KGe3P3 (space group Pbam); r²SCAN+rVV10; magnetic moment: 0.0 μB per atom
orthorhombic BaUPt2 intermetallic (space group Pmmn, No. 59); r2SCAN; magnetic moment: 0.0 μB per atom
rhombohedral Ru3Be intermetallic (space group R-3m, No. 166); r2SCAN; magnetic moment: 0.0 μB per atom
tetragonal CsDyRh4Ge4 (cesium dysprosium rhodium germanide) (space group P4/mmm, No. 123); r2SCAN (remark: 4f moments left out); magnetic moment: 0.0 μB per atom